{"compound": "the gas-phase reaction WCl5 + Si(OH)(OSiH3)3 → W(OH)Cl4 + SiCl(OSiH3)3", "system": "second reactant: a molecular model of a lone silanol; surface modeled: silica", "method": "ωB97X-D3(BJ)", "length of the reacting W–Cl bond in the first reactant [Å]": 2.30, "Mayer bond index for the W-Cl bond that reacts in the first reactant": 1.10, "W Hirshfeld charge (first reactant) [e]": 0.51, "d(Si–O) of the reacting bond in the second reactant [Å]": 1.63, "Mayer bond order (MBO) of the reactive Si–O bond in the second reactant": 1.34, "Hirshfeld partial charge on Si at the reaction site of the second reactant [e]": 0.61}
{"compound": "aluminum on the indium site near the interface of a-HfO2 on a-In3GaZn2O8", "system": "6.9 angstroms inside the In3GaZn2O8 (amorphous) from interface 1", "method": "HISS", "remark": "one site in one model; shallow levels aren't counted; includes a wider rearrangement of the stack", "q for E_VBM ≤ E_F ≤ E_CBM in a-In3GaZn2O8 [e]": 0.00}
{"compound": "hexagonal SiC", "space_group": "No. 186", "system": "1/3[2-1-10](0001) slip, 4H shuffle set, compressed 3% along the plane normal, with the work term of the constant normal stress included", "method": "r2SCAN meta-GGA", "remark": "not checked against measurements", "unstable stacking energy, atoms relaxed laterally as well as along the fault normal [mJ/m²]": 4096, "fraction of the full slip at which the generalized stacking fault energy peaks, also relaxed laterally": 0.5}
{"compound": "gas-phase reaction HfEtCl3 → HfHCl3 + C2H4", "method": "r2SCAN-D4//PBE0-D3(BJ)", "remark": "not checked against measurements", "heat of reaction at 298 K (ΔH, negative if exothermic) [kJ/mol]": 148.0}
{"compound": "gas-phase reaction Ir(allyl)(C2H4)2 → Ir(C2H4)2 + allyl", "method": "CCSD(T)//PBE0-D3(BJ)", "remark": "not checked against measurements; the program warned about an electronic state", "BDE at 298 K [kJ/mol]": 281.6}
{"compound": "Ta4N5, amorphous phase", "system": "nspin = 1", "method": "r2SCAN meta-GGA", "remark": "a learned potential made the glass", "average atomic charge of N (Bader partitioning) [e]": -1.66, "average atomic charge of Ta (Bader partitioning) [e]": 2.08}
{"compound": "dangling bond on a Ga atom back-bonded to two As and one O, near the interface between Al2O3 and In0.5Ga0.5As(001) terminated by cations", "system": "0.5 Å into the In0.5Ga0.5As from interface 2, the lower cation-terminated (001) face of In0.5Ga0.5As against Al2O3, total charge 0, reaction: Ga• + H2O → Ga-OH + H", "method": "r2SCAN+rVV10", "remark": "one path at one site in one model; the released atom ends up bonded, not free; not checked against measurements", "energy at the top of the minimum-energy path relative to the unreacted neutral dangling bond and isolated H2O [eV]": 0.16}
{"compound": "gallium phosphide GaP", "system": "Mo_Ga, using elemental reference phases for the atomic chemical potentials", "method": "r2SCAN with HSE06 band edges", "remark": "not checked against measurements", "formation energy (E_F = E_g/2) [eV]": 2.32, "preferred defect charge q with the electron chemical potential at mid-gap [e]": 0.00}
{"compound": "cubic C", "space_group": "No. 227", "system": "substitutional As on the C site at the Lomer dislocation core, Burgers vector 1/2⟨110⟩, line along ⟨110⟩, glide plane (001), core structure: 5/7 ring, one defect per 10.1 Å of line", "method": "HSE06 on r2SCAN geometries", "remark": "the same calculation in r2SCAN missed its lab check in Si; the crystal between the cell's cores is strongly sheared", "defect–dislocation binding energy for q = +1, positive for attraction [eV]": 4.99, "defect–dislocation binding energy for q = 0, positive for attraction [eV]": 7.25}
{"compound": "zincblende Ge0.5Si0.5", "system": "Na_Ge", "method": "r2SCAN with HSE06 band edges", "remark": "not converged with the cell's size; unreliable, as a larger cell changes the relaxation energy greatly", "mean energy of the phonons coupled to hole capture by a centre of charge -2 [meV]": 25}
{"compound": "reaction Mo(N(CH3)2)2(NH3)* → Mo(N(CH3)2)2* + NH3* on Mo/N-terminated β-Mo2N(001)", "method": "rev-vdW-DF2", "remark": "this method missed its lab check", "activation energy from the adsorbed reactant [eV]": 1.14}
{"compound": "the reaction Al(CH2CHCH2)(CH3)* → Al(CH3)* + CH2CHCH2* on Al/Rh-terminated RhAl(110)", "method": "rev-vdW-DF2", "remark": "this method puts whole depositions too far uphill", "reaction energy at infinite separation of the adsorbed species [eV]": -0.49}
{"compound": "SiBrI2 on Si-terminated tetragonal MoSi2(112)", "method": "rev-vdW-DF2", "q_Bader(ads) [e]": -0.28, "ΔΦ upon adsorption (1 adsorbate per 1.24 nm²) [eV]": 0.34, "ω_max of the adsorbate (harmonic) [cm-1]": 417}
{"compound": "amorphous oxide with a metal composition of In:Ga:Zn = 3:1:2", "system": "O atom (neighbours In at 2.08 Å (which has 6 O), In at 2.14 Å (5 O), In at 2.15 Å (5 O), In at 2.63 Å (5 O); 2.65 Å from the defect) at an O vacancy (charge 0; the missing O was bonded to 3 In; nearest metals In at 1.8 Å, In at 1.8 Å, In at 2.1 Å, Ga at 3.6 Å and Zn at 3.7 Å)", "method": "LAK on r2SCAN geometries", "remark": "such values missed their lab check; a learned potential made the glass", "¹⁷O quadrupole coupling constant (C_Q) [MHz]": 3.18, "EFG asymmetry parameter η": 0.44}
{"compound": "amorphous oxide with a metal composition of In:Ga:Zn = 1:3:6", "system": "H atom (neighbours Zn at 1.77 Å (which has 3 O), Zn at 1.84 Å (3 O), Zn at 1.84 Å (3 O); nearest O at 2.92 and 2.97 Å) at an O vacancy holding one H (charge +1; as H on metal; the missing O was bonded to 1 Ga and 3 Zn; nearest metals Zn at 1.7 Å, Zn at 1.9 Å, Zn at 2.2 Å, Ga at 2.9 Å and Zn at 2.9 Å)", "method": "r2SCAN meta-GGA", "remark": "such values missed their lab check, which had only other elements; a learned potential made the glass", "²H C_Q [MHz]": -0.040, "EFG asymmetry parameter η": 0.54}
{"compound": "ZrNiSb", "space_group": "Pnma", "system": "r2SCAN structure, axes b < a < c", "method": "HSE06 + Boltzmann transport with a constant relaxation time", "remark": "the same calculation in r2SCAN missed its lab check on Hall coefficients for a constant mean free path", "ordinary Hall coefficient R_0 at 295 K in a weak field parallel to a (negative for electron-like carriers) [×10⁻¹⁰ m³/C]": 7.83, "ordinary Hall coefficient R_0 at 295 K in a weak field parallel to b (negative for electron-like carriers) [×10⁻¹⁰ m³/C]": 3.76, "ordinary part of the weak-field Hall coefficient at 295 K for H//c (R_H < 0 if electron-like) [×10⁻¹⁰ m³/C]": 6.44, "low-field ordinary Hall constant at 295 K, averaged over field directions (positive if hole-like) [×10⁻¹⁰ m³/C]": 6.01}
{"compound": "a free-standing (001) film of 6 cation layers cut from monoclinic (P21/c) ZrO2", "system": "with 1 H2O taken up on each face per 27 Å² cell", "method": "r2SCAN+rVV10", "remark": "not checked against measurements; sensitive to the arrangement of H; the k-mesh can miss a band edge", "average bulk-based EA of the two surfaces [eV]": 2.92}
{"compound": "free pair of neutral sulfur and indium atoms", "system": "lowest-energy electronic state found", "method": "scalar-relativistic r2SCAN", "HOMO level at 1.3 Å separation [eV]": -4.42, "HOMO level at 1.4 Å separation [eV]": -4.75, "HOMO level at 1.5 Å separation [eV]": -5.08, "HOMO level at 1.6 Å separation [eV]": -5.40, "HOMO level at 1.8 Å separation [eV]": -5.91, "HOMO level at 2 Å separation [eV]": -6.28}
{"compound": "dissociation of NH2⁻ into NH⁻ and H in the gas phase", "method": "ωB97M-V//ωB97X-D3(BJ)", "remark": "not checked against measurements", "reaction energy for dissociation at 0 K [eV]": 4.32}
{"compound": "hexagonal intermetallic ScAgSn", "space_group": "No. 189", "system": "after r2SCAN structural relaxation", "method": "PBEsol + Boltzmann transport with a constant mean free path", "remark": "the same calculation in r2SCAN missed its lab check; so anisotropic that a polycrystal's value can lie far from the mean", "apparent carrier concentration from the magnitude of the mean Hall coefficient at 295 K [×10²² cm⁻³]": 0.639, "Hall mobility at 295 K divided by the mean free path in nm [cm²/(V s)]": 1.59}
{"compound": "pristine RuAl (110) facet", "system": "F atom (bonded to Si, and to Ru of the surface) of intact adsorbed SiF4, coverage 1.00 × 10¹⁴ cm⁻²", "method": "r2SCAN ΔSCF on r2SCAN+rVV10 geometries", "remark": "not checked against measurements; partly dissociated, with a bond stretched by over 18%; at best metastable, as a reacted form is lower", "F 1s binding energy plus the adsorbate-free surface's work function minus the 1s binding energy of F bonded to Si in gaseous SiF4 [eV]": -4.45, "initial-state F 1s chemical shift referenced to Si-bonded F in the free SiF4 molecule, after adding the surface's pre-adsorption work function [eV]": -0.96, "final-state contribution to the F 1s core-level shift relative to F bonded to Si in gas-phase SiF4, with the work function of the adsorbate-free surface added [eV]": -3.49}
{"compound": "gaseous PH2(OEt)", "system": "name: ethoxyphosphine", "method": "ωB97M-V//ωB97X-D3(BJ)", "remark": "not checked against measurements", "ionisation energy (vertical) [eV]": 9.89, "adiabatic ionisation energy [eV]": 8.76}
{"compound": "an extra La atom in amorphous LaAlO3", "system": "mean over cells' lowest sites", "method": "HSE06 on r2SCAN geometries", "remark": "not checked against measurements; a learned potential made the glass; charge or spin leaves the guest in some cells", "transition level ε(+3/+2) measured from the VBM [eV]": 3.95}
{"compound": "adsorbate-free Si(100) with buckled Si-Si dimers in a p(2×2) arrangement", "system": "Hf atom (bonded to 4 Cl, and to 2 Si of the surface) of intact adsorbed HfCl4, coverage 0.85 × 10¹⁴ cm⁻²", "method": "HSE06 ΔSCF on r2SCAN+rVV10 geometries", "remark": "not checked against measurements; at best metastable, as a reacted form is lower; less sure, as electrons probably drifted into a level that the hole pulls down; less sure for a transition metal in a compound", "shift in Hf 4f7/2 core ionisation energy relative to hafnium attached to 4 Cl in HfCl4 gas [eV]": -2.02}
{"compound": "reaction AlCpCl* → Al(Cp)* + Cl* on Al/Co-terminated CoAl(110)", "method": "RPBE//rev-vdW-DF2", "remark": "this method puts whole depositions too far uphill", "reaction energy at infinite separation of the adsorbed species [eV]": -0.14}
{"compound": "V_O near the a-Al2O3/a-InGa3Zn2O8 interface", "system": "0.8 Å into the amorphous InGa3Zn2O8 from interface 2, total charge 0, reaction: the O vacancy + H2 → 2 H on its cations", "method": "r2SCAN+rVV10 + transition-state theory with a kT/h prefactor", "remark": "one path at one site in one model; not checked against measurements", "log10 of the backward rate constant in s⁻¹, including ZPE correction, at 125 °C": -3.8, "log10 of the backward rate constant in s⁻¹, including ZPE correction, at 400 °C": 3.3}
{"compound": "non-crystalline Si3N4 with 4.3 surface NH2 and 4.3 surface NH per square nanometer", "system": "reaction N-H* + SiH(NMe2)3 → N-SiH(NMe2)2* + HNMe2 (SiH(NMe2)3 = tris(dimethylamino)silane), lateral cell area: 1.16 nm²", "method": "r2SCAN+rVV10", "remark": "its edge-sharing tetrahedra may be unusually reactive; one patch of a glass that a learned potential made; the slab has a lower form", "length of the Si-N bond created by the reaction, measured in the product [Å]": 1.69}
{"compound": "Sn/1H-MoS2 free-standing monolayer with a four-S vacancy cluster made of two adjacent empty columns (one Sn atom)", "system": "adsorbed state, 77-atom supercell of the sheet", "method": "r2SCAN+rVV10", "E_HOMO − E_vac (atom side) [eV]": -5.80, "lowest unoccupied level relative to vacuum on the atom side [eV]": -5.16}
{"compound": "c-BN", "system": "Al_B, with 1 × 10²⁰ cm⁻³ of charge-neutral defects", "method": "r2SCAN + T-matrix and Boltzmann transport", "remark": "this method missed its lab check", "lattice thermal conductivity κ_L at 300 K in the mass-only approximation for defect scattering [W m⁻¹ K⁻¹]": 534, "κ_L (300 K, defect IFC perturbation only) [W m⁻¹ K⁻¹]": 549}
{"compound": "InGaZnO4 with an amorphous structure", "system": "O atom (bonded to 1 Ga and 2 Zn; 2.77 Å from the defect) at an O vacancy holding one H (charge +1; as H on metal; the missing O was bonded to 1 Ga and 2 Zn; nearest metals Zn at 1.8 Å, Zn at 2.6 Å, Ga at 3.5 Å, Zn at 3.6 Å and Zn at 3.6 Å)", "method": "r2SCAN meta-GGA", "remark": "such values missed their lab check; a learned potential made the glass; includes a lasting rearrangement of the glass", "¹⁷O quadrupole coupling constant (C_Q) [MHz]": 4.05, "EFG asymmetry parameter η": 0.88}
{"compound": "V_O near the a-Al2O3/a-InGaZnO4 interface", "system": "0.4 Å from interface 2 in a-Al2O3, coordinated by 2 Al and 2 In", "method": "HSE06 hybrid DFT", "remark": "one site in one model; one charge is only metastable; includes a wider rearrangement of the stack; not converged with the cell's size; an unsure charge correction; a lower structure may be missing; this method missed its lab check", "thermodynamic transition level ε(+2/0) relative to the valence band maximum of amorphous Al2O3 [eV]": 3.14, "CTL (+2/0) depth below the a-Al2O3 CBM [eV]": 2.30}
{"compound": "Ga2O3 with an amorphous structure", "system": "Ga atom (bonded to 5 O at 1.89 to 2.01 Å), undefected host, quenched structure no. 1", "method": "r2SCAN meta-GGA", "remark": "such values missed their lab check; a learned potential made the glass", "nuclear quadrupole coupling constant C_Q of ⁷¹Ga [MHz]": 11.8, "EFG asymmetry parameter η": 0.29}